Calculated properties

SiO₂(101) (α-cristobalite, 4.9 single silanols/nm²), band of the C-C stretch of CH3 bonded to C (mixed with the rock of CH3 bonded to C; the lower in wavenumber of 2 such; 4 modes per cell) at the reacting site after the step O-H* + Hf(NEt2)4 → O-Hf(NEt2)3* + HNEt2, 1.6 nm² cell by r2SCAN+rVV10 (remark: such values missed their lab check in r2SCAN+rVV10; the product may have lower forms) -> ω_harm (intensity-weighted mean) 915 cm^-1, harmonic wavenumber ν̃ of the deuterated analogue (D instead of H) 751 cm^-1
clean Mo(110), band of the C-H stretch of CH3 bonded to Mo and Si (the higher in wavenumber of 2 such; 2 modes per cell) at the reacting site before the step Cl* + SiMe3* → SiMe3Cl (earlier: SiMe3Cl dissociates at its bond to Cl), 1.1 nm² cell by r2SCAN+rVV10 (remark: such values missed their lab check in r2SCAN+rVV10) -> ω_harm (intensity-weighted mean) 3030 cm^-1, band position with Morse anharmonic correction 2899 cm^-1, harmonic wavenumber ν̃ of the deuterated analogue (D instead of H) 2198 cm^-1
clean W(110), band of the antisymmetric N-C stretch of CH3 bonded to N (mixed with the rock of CH3 bonded to N; the higher in wavenumber of 2 such; one mode per cell) at the reacting site after the step SiMe3(NMe2) → SiMe3* + NMe2*, 1.1 nm² cell by r2SCAN+rVV10 (remark: such values missed their lab check in r2SCAN+rVV10; the product may have lower forms) -> harmonic normal-mode frequency 1099 cm^-1
hexagonal gallium(III) nitride, phosphorus–boron complex (P_N–B_Ga), charge 0, Cs symmetry, local vibrational mode: the highest of 7 by PBEsol at r2SCAN's lattice -> mode frequency (harmonic) 826 cm^-1
alpha-calcium fluoride, hydrogen–sodium complex (Hᵢ–Na_Ca), charge 0, C2v symmetry, local vibrational mode: the highest of 4, an asymmetric F-H-F stretch by RPBE at r2SCAN's lattice -> mode frequency (harmonic) 1651 cm^-1
amorphous Al2O3 with 7.2 OH per nm², band of the Al-O stretch of OH bonded to Al and Hf (one mode per cell) at the reacting site after the step O-H* + HfCl4 → O-HfCl3* + HCl, 1.1 nm² cell by rev-vdW-DF2 (remark: such values missed their lab check in r2SCAN+rVV10; one small patch, and a learned potential made the glass; other bonds also changed, which the equation doesn't show; the product may have lower forms) -> harmonic normal-mode frequency 615 cm^-1
(0001)-oriented β-Si₃N₄ with 6.0 NH₂ and 6.0 NH surface species per nm², band of the free N-H stretch of hydrogen-bonded NH2 bonded to Si (the higher in wavenumber of 2 such; one mode per cell) at the reacting site before the step N-H* + N-Hf(NH2)3* → (N)2Hf(NH2)2* + NH3 (earlier: HfCl4 binds at N-H and loses Cl as HCl, then NH3 replaces the grafted group's Cl with NH2, releasing HCl (three times)), 1.5 nm² cell by DFT (PBEsol) (remark: such values missed their lab check in r2SCAN+rVV10) -> harmonic normal-mode frequency 3446 cm^-1
zinc-blende aluminum arsenide [F4̄3m, cubic], vacancy–oxygen complex (Vac_Al–O_As), charge 0, C3v symmetry, local vibrational mode: the 3rd highest of 5, mostly of atoms other than the defect's O, 2-fold degenerate, in a phonon gap by PBEsol at r2SCAN's lattice (remark: its lab check passed, but had no case like this; the ground state's spin is unsure) -> harmonic frequency calculated in the 64-atom host supercell with one k-point 308 cm^-1
hydroxylated m-HfO₂(1̄11) surface (OH coverage: 2.3 nm⁻² terminal, 2.3 nm⁻² bridging), gain peak (mostly the O-H stretch of hydrogen-bonded OH bonded to two Hf; the higher in wavenumber of 2 such) in the infrared difference spectrum (after less before, reacting groups only, field normal to the surface, 20 cm-1 line width) of the step O-H* + MoF6 → O-MoF5* + HF, 1.3 nm² cell by r2SCAN+rVV10 (remark: such values missed their lab check in r2SCAN+rVV10; other bonds also changed, which the equation doesn't show; the product may have lower forms) -> harmonic normal-mode frequency 3748 cm^-1
pristine Si(001)(2×1), band of the Ge-Si stretch of SiH2 bonded to Cl and Ge (one mode per cell) at the reacting site after the step SiH3Cl(g) → SiH2Cl* + H* (at neighbouring atoms of two dimers in one row (bare Si and bare Ge)), 2.4 nm² cell by DFT (PBEsol) (remark: the product may have lower forms) -> harmonic normal-mode frequency 344 cm^-1
cubic gallium(III) phosphide, phosphorus self-interstitial, charge 0, Cs symmetry, local vibrational mode: the 3rd highest of 3 found about its light atoms, mostly of atoms other than the defect's P, in a phonon gap by r2SCAN meta-GGA (remark: its lab check passed, but had no case like this) -> mode frequency (harmonic) 299 cm^-1, harmonic frequency calculated in the 64-atom host supercell with one k-point 302 cm^-1
diamond-cubic germanium [Fd3̄m, cubic], lithium–indium complex (Liᵢ–In_Ge), at the measured lattice, charge 0, C3v symmetry, local vibrational mode: the 2nd highest of 2, 2-fold degenerate by RPBE -> harmonic frequency calculated in the 64-atom host supercell with one k-point 348 cm^-1
rutile SnO2 [P42/mnm], Ga on Sn's site next to N on O's site, charge +4, C1 symmetry, further mode above the host's phonon bands: the highest of 2, largest on an O with 3 Sn as neighbours by r2SCAN meta-GGA -> mode frequency (harmonic) 802 cm^-1
clean Ir(111), band of the bend of IrH bonded to 9 Ir and Si (mixed with the Si-Cl stretch of Cl bonded to Ir and Si; the lower in wavenumber of 2 such; one mode per cell) at the reacting site before the step SiH2Cl* → SiH2* + Cl* (earlier: SiH2Cl2 dissociates at its bond to Cl), 1.0 nm² cell by rev-vdW-DF2 (remark: such values missed their lab check in r2SCAN+rVV10; one H had left the Si atom beforehand, which the equation doesn't show) -> harmonic normal-mode frequency 343 cm^-1
zinc-blende indium(III) phosphide [F4̄3m, cubic], phosphorus–magnesium complex (P_In–Mg_In), charge 0, C1 symmetry, local vibrational mode: the 9th highest of 12 found about its light atoms, in a phonon gap by r2SCAN meta-GGA (remark: its lab check passed, but had no case like this; further local modes may be missing) -> mode frequency (harmonic) 207 cm^-1, harmonic vibrational wavenumber after ²⁴Mg → ²⁶Mg substitution of the defect Mg atom 205 cm^-1
clean Ru(0001), band of the C-C stretch of CH3 bonded to C (mixed with the symmetric N-C stretch of CH bonded to two C and N; Ru-N stretch of N bonded to two C and Ru; the 4th highest in wavenumber of 4 such; one mode per cell) at the reacting site after the step SiH3(NiPr2) → SiH3* + NiPr2*, 1.0 nm² cell by r2SCAN+rVV10 (remark: such values missed their lab check in r2SCAN+rVV10; the product may have lower forms) -> harmonic normal-mode frequency 782 cm^-1, harmonic wavenumber ν̃ of the deuterated analogue (D instead of H) 715 cm^-1
cubic diamond (carbon), tin–nitrogen complex (Sn_C–N_C), charge -1, Cs symmetry, local vibrational mode: the only one, an asymmetric C-N-C stretch by HSE06 at r2SCAN's lattice -> mode frequency (harmonic) 1599 cm^-1
HfZrO4 [Pc], C on O's site next to Ta on Hf's site, polar orthorhombic phase, Hf and Zr in alternate (001) planes, charge -3, at a 4-fold site of O, C1 symmetry, local vibrational mode: the only one by RPBE at r2SCAN's lattice (remark: its lab check passed, but had no case like this) -> mode frequency (harmonic) 841 cm^-1
amorphous InGaZnO₄ surface model (OH coverage = 6.9 nm⁻²), band of the Al-O stretch of OH bonded to Al and In (mixed with the symmetric Al-C stretch of CH3 bonded to Al; 2 modes per cell) at the reacting site after the step O-H* + AlMe3 → O-AlMe2* + CH4, 1.2 nm² cell by rev-vdW-DF2 (remark: such values missed their lab check in r2SCAN+rVV10; one small patch, and a learned potential made the glass; the product may have lower forms) -> ω_harm (intensity-weighted mean) 499 cm^-1
β-gallium(III) oxide [C2/m, monoclinic], silicon–lithium complex (Si_Ga–Li_Ga), charge -1, at a 4-fold site of Ga and a 6-fold site of Ga, C1 symmetry, local vibrational mode: the highest of 4, mainly a stretch of O-Si by r2SCAN meta-GGA (remark: its lab check passed, but had no case like this) -> mode frequency (harmonic) 974 cm^-1, harmonic wavenumber for ²⁸Si → ³⁰Si isotopic substitution at the Si atom of the defect 962 cm^-1, ¹⁸O-labelled mode wavenumber in the harmonic approximation (label replacing one ¹⁶O at 1.61 Å from the Si of the defect) 945 cm^-1
molybdenite (molybdenum disulphide) [P6₃/mmc, hexagonal], titanium–oxygen complex (Ti_Mo–O_S), 2H polytype, at the measured lattice, charge -2, Cs symmetry, local vibrational mode: the highest of 3 by r2SCAN meta-GGA -> mode frequency (harmonic) 551 cm^-1, harmonic vibrational frequency with ¹⁸O substituted for ¹⁶O at the defect O atom 526 cm^-1
monoclinic zirconium dioxide [P2₁/c, monoclinic], silicon–scandium complex (Si_Zr–Sc_Zr), charge -1, C1 symmetry, local vibrational mode: the highest of 3 by r2SCAN meta-GGA (remark: its lab check passed, but had no case like this) -> mode frequency (harmonic) 902 cm^-1, harmonic wavenumber for ²⁸Si → ³⁰Si isotopic substitution at the Si atom of the defect 892 cm^-1, ¹⁸O-labelled mode wavenumber in the harmonic approximation (label replacing one ¹⁶O at 1.64 Å from the Si of the defect) 890 cm^-1